Calculated properties

Calculations on zirconium substituting for hafnium (4-fold site) in hafnium germanide (Hf$_{3}$Ge$_{2}$) in P4/mbm (on 1 of 18 sublattice sites) with PET-OMat-S (machine-learned potential) yield a ΔE$_{sub}$ of -0.17 eV.
With DFT-PBE, we obtain for antimony substituting for magnesium in MgGeP$_{2}$ (magnesium germanium phosphide) in I$\bar{4}$2d (on 1 of 8 sublattice sites) a computed energy of the lowest unoccupied state relative to the highest occupied state of 0.000 eV.
With DFT-PBE, we obtain for gallium aluminum nitride (GaAlN$_{2}$) in Pmn2$_{1}$ an a-axis lattice constant of 3.172 Å, a lattice parameter b of 5.495 Å, a c-axis length of 5.136 Å, a ρ of 4.627 g cm⁻³, a mean NN distance of 1.915 Å and a shortest nearest-neighbor distance of 1.895 Å.
With DFT-PBE, we obtain for the (110) facet of Pd-Ni-Zn compound PdNiZn$_{2}$ in Pmmm (4.3 Å thick layer) a mean NN distance of 2.496 Å, a separation of the film's two opposite outermost atomic planes of 2.549 Å and a shortest nearest-neighbor distance of 2.448 Å.
Calculations on the (010) facet of tantalum niobium telluride (Ta$_{2}$NbTe$_{6}$) in C2/m (3.6 Å thick layer) with DFT (r2SCAN) (remark: doubtful: it includes the strain energy of another functional's geometry) yield a surface formation energy of 0.39 J/m^2.
With PET-MAD-S 1.6 (machine-learned potential), we obtain for yttrium cobalt silver antimonide (Y$_{2}$CoAgSb$_{2}$) in R3m a cell volume per atom of 23.2 Å³/atom.
With DFT (LDA), we obtain for Al$_{5}$InN$_{2}$P$_{4}$ in Pm a computed VBM–CBM gap of 0.42 eV.
Calculations on PtPdSi in I-4m2 with DFT-PBEsol yield a cell volume per atom of 15.2 Å³/atom.
With DFT-PBE, we obtain for neutral antisite tin on the tellurium sublattice in SnCdSeTe in R3m (28 atoms per supercell) an electronic density of states near the Fermi level (within about 0.4 eV) of 0.237 states/eV per atom.
With DFT (LDA), we obtain for the (001) surface of CoCu2 in I4/mmm (22.0 Å film) (remark: doubtful: it includes the strain energy of another functional's geometry) a surface formation energy of 2.05 J/m^2.
With DFT-PBEsol, we obtain for Sc$_{2}$GeSiO$_{7}$ in Cm a cell volume per atom of 11.9 Å³/atom.
With r2SCAN+D3(BJ), we obtain for hafnium substituting for yttrium in yttrium scandium nitride (YSc$_{4}$N$_{5}$) in I4/mmm (on 1 of 5 sublattice sites) an electronic density of states near the Fermi level (within about 0.4 eV) of 0.071 states/eV per atom.
With rev-vdW-DF2, we obtain for a sheet of tungsten molybdenum oxide (WMoO$_{6}$) in Pmn2$_{1}$ (2-layer stack) a computed VBM–CBM gap of 1.16 eV.
With DFT-PBEsol, we obtain for the (010) facet of lithium aluminum tantalum oxide (Li$_{4}$AlTaO$_{6}$) in Amm2 (5.2 Å thick layer) a conduction band minimum below the vacuum level of 1.99 eV.
Calculations on the VW$_{2}$CN$_{2}$ (010) surface in Amm2 (7.1 Å thick layer) with r2SCAN+rVV10 yield an electronic density of states near the Fermi level (within about 0.2 eV) of 0.504 states/eV per atom.
With DFT-PBEsol, we obtain for the neutral oxygen interstitial in 2H-indium arsenide (36-atom supercell, As-rich conditions) an energy of formation of -0.82 eV.